Crystal, Space group, Method, Remark, Magnetic moment per atom [μB per atom]
NaSr4N2I3, #166, r²SCAN, -, 0.00
MgFe4TiO8, #12, r2SCAN+U, -, 0.14
KNaHgTe2, #10, r²SCAN, -, 0.00
Cs2SnI2Br4, #139, HSEsol, -, 0.00
LiMnMo2O8, C2/m, r2SCAN+U, -, 0.00
Na4CaO3, #2, r²SCAN, -, 0.00
ZrNI, #11, r2SCAN+D3, -, 0.00
Na4Hg3Ge, #166, r²SCAN, -, 0.00
V2Pt, #63, GGA-PBE, -, 0.00
Cs2KAs, #194, GGA-PBE, -, 0.00
Cu3AgZn4, #229, r²SCAN, -, 0.00
Th2CTe2, #166, HSE06+D3, -, 0.00
NiCrO3, R-3, r²SCAN, -, 0.00
Li3Ag2FeCl8, #12, r2SCAN+U, -, 0.00
Ag2HgGeTe4, #82, r²SCAN, -, 0.00
ScIr4Zn3, Cmmm, r²SCAN, -, 0.00
Fe4CoNiAs6, P21/m, r²SCAN, -, 0.00
MgCoGa2, Pnma, r²SCAN, -, 0.00
Li6TiO5, I4mm, r²SCAN, -, 0.00
SrFe2Ge2, Pmmn, r²SCAN, -, 0.00
MnRuO3, #2, r2SCAN+rVV10, -, 0.00
Cs2BaAsI, #129, GGA-PBE, -, 0.00
MgNiCl4, #166, r2SCAN+U, the magnetic order is undecided, 0.33
Cs3Ag2AuP2, #12, HSE, -, 0.00
NaBF4, Cc, GGA-PBE, -, 0.00
Fe3AlGe2, #191, r²SCAN, -, 0.00
Mn4TaS8, #8, r²SCAN, -, 0.08
HfSiS, #62, r²SCAN, -, 0.00
K3CoF6, P21/c, r2SCAN+U, the magnetic order is undecided, 0.00
YbBiO4, #70, r²SCAN, the magnetic order is undecided, 0.00
PdSnS, #198, GGA-PBE, -, 0.00
Mn2VF6, #136, GGA-PBE, -, 0.00